When Nb3Pd2 in I4/mmm is calculated with DFT-PBEsol, the formation energy is -0.28 eV per atom.
When tetragonal SrHfO3 (-1.5% uniaxial strain along [110]) is calculated with DFT (LDA), the energy relative to the unstrained cell is 2.772 meV/atom and the uniaxial stress, positive in tension is -4.516 GPa.
We ran PET-OMat-S (machine-learned potential) on Nb4HgAlC2 in P-6m2 and found that its formation energy is -0.43 eV per atom.
We ran rVV10 on C5FeO5 in C2/c and found that its mean electron effective mass is 4.64 electron masses.
We ran DFT (LDA) on Ni4Sn3Sb in C2/c (remark: doubtful: it includes the strain energy of another functional's geometry) and found that its energy relative to the Pmm2 order is -1.557 meV/atom.
We ran DFT-r2SCAN on Y6ScGaN8 in P2/m and found that its computed band gap is 0.76 eV.
When CoAu3 in I4/mmm is calculated with PBEsol+SOC (remark: not the ground state), the net magnetic moment is 0.44 μB per atom.
We ran HSE06+D3 on C6H6In2F2O4 in P-1 (at 1 GPa) and found that its mean electron effective mass is 0.90 electron masses.
We ran r²SCAN+D4 on LaAlP2O6 in R-3m and found that its computed smallest direct gap is 3.271 eV.
When Fe5Pt4Co in P4/mmm is calculated with DFT-HSE06, the formation energy is -0.49 eV per atom.
We ran DFT-PBEsol on SrCuPb in P63/mmc and found that its density is 7.564 g/cm³, its mean distance to the nearest neighbour is 2.927 Å, its lattice constant a is 4.652 Å, its lattice constant c is 8.396 Å and its mean distance from the Pb site to its 3 nearest neighbours is 2.686 Å.
We ran SevenNet-0 (machine-learned potential) on Si4CSn3 in R3m and found that its shear modulus (Hill average) is 10.43 GPa, its Young's modulus (Hill average) is 29.42 GPa, its elastic constant C11 is 54.39 GPa, its elastic constant C12 is 46.74 GPa, its elastic constant C13 is 51.24 GPa and its elastic constant C33 is 125.5 GPa.
We ran DFT-PBEsol on InMnGaCl6 in P312 and found that its net magnetic moment is 0.56 μB per atom.
We ran PET-MAD-S 1.6 (machine-learned potential) on SrLuF5 in C2/c and found that its bulk modulus is 86 GPa.
We ran rev-vdW-DF2 on WMo2S2Se4 in P3m1 and found that its volume is 20.2 Å³ per atom.
We ran DFT-HSE06 on Na5PO4Te in P4/nmm and found that its density is 2.677 g/cm³, its mean distance to the nearest neighbour is 2.021 Å, its lattice constant a is 7.272 Å, its lattice constant c is 7.917 Å and its mean distance from the Na site to its first shell of neighbours is 2.315 Å.
When C13H10N4O5 in C2 (-1.5% biaxial strain in the (010) plane) is calculated with HSE06+D3, the computed band gap is 2.93 eV.
We ran HSE06+BSE on AlAsSiS in P3m1 (-1% biaxial strain in the (0001) plane) and found that its reflectance at 589 nm is 26.60 % and its refractive index at 589 nm is 3.131.
When Lu2WMo in P4mm is calculated with DFT-PBEsol, the volume is 20.7 Å³ per atom.
We ran PET-OMat-S (machine-learned potential) on FeCo4Mn in P6/mmm (remark: doubtful: the cell is unstable against strain in DFT) and found that its shear modulus (Hill average) is 64.97 GPa, its Young's modulus (Hill average) is 164.5 GPa, its elastic constant C11 is 239.5 GPa, its elastic constant C12 is 83.84 GPa, its elastic constant C13 is 32.37 GPa and its elastic constant C33 is 279.0 GPa.
We ran PET-OMat-S (machine-learned potential) on Pb4HgS3Se2 in I4mm and found that its bulk modulus is 37 GPa.
We ran DFT-HSE06 on Pt4AgPdPb2 in C2/m (on the lattice of Pt4AgPdGe2) and found that its density of states within about 0.2 eV of the Fermi level is 0.260 states/eV per atom.
When Mg2Ge2S3Se in C2/m is calculated with DFT-r2SCAN (remark: doubtful: it includes the strain energy of another functional's geometry), the formation energy is -0.88 eV per atom.
When Ba4Co2AuZn in P-6m2 is calculated with r²SCAN+rVV10, the formation energy is 0.04 eV per atom.
When Ru3ZnSi2 in P4/mmm (at 9 GPa) is calculated with DFT-PBEsol, the density of states within about 0.2 eV of the Fermi level is 0.613 states/eV per atom.
We ran N12 on V5Te8 in C2/m and found that its net magnetic moment is 0.41 μB per atom.
When Ti3Fe2Pt in P4/mmm is calculated with DFT-r2SCAN, the bulk modulus is 205 GPa.
When Cr2MoVN4 in P3m1 (P3m1 order with 4% unlike pairs) is calculated with DFT-r2SCAN, the formation energy is -0.68 eV per atom.
We ran DFT-PBEsol on Fe2Ir5Ni2Si in P4/mmm and found that its density is 16.38 g/cm³, its mean distance to the nearest neighbour is 2.516 Å, its lattice constant a is 2.674 Å, its lattice constant c is 17.28 Å and its mean distance from the Ir site to its 12 nearest neighbours is 2.599 Å.
We ran DFT-r2SCAN on Sr2SnH8 in C2/m (+2% biaxial strain in the (001) plane) and found that its energy relative to the unstrained cell is 1.875 meV/atom and its mean in-plane stress, positive in tension is 1.168 GPa.
When Fe2IrCo2NiGa2 in P-4m2 is calculated with DFT-PBEsol, the volume is 11.9 Å³ per atom.
When Ru3GaC in Pm-3m (on the lattice of Co3GaC) is calculated with DFT-HSE06, the density of states within about 0.2 eV of the Fermi level is 0.393 states/eV per atom, the shear modulus (Hill average) is 324.8 GPa, the Young's modulus (Hill average) is 850.9 GPa, the elastic constant C11 is 1380 GPa, the elastic constant C12 is 429.9 GPa and the elastic constant C44 is 250.7 GPa.